Calculated properties

a mean-field microkinetic model on RPBE//rev-vdW-DF2 (worse than guessing on published processes) gives thermal ALD of Ru on Ru(10-15) from Ru(chd)(CO)3, then HCOOH (doses: 10 Pa for 2 s then 100 Pa for 10 s, with 5 s purges, chd: 1,3-cyclohexadiene) (remark: this model missed its lab check; every site acts as a step edge in the model; the precursor already loosens a ligand as it lands; the model has no sink for the precursor's carbon, so any that stays limits growth; no sign that the precursor is stable; the window has gaps; near this end, growth that counts as self-limited may still rise with the dose) a highest temperature of the ALD window (scanned from 50 to 400 °C) of 275 °C.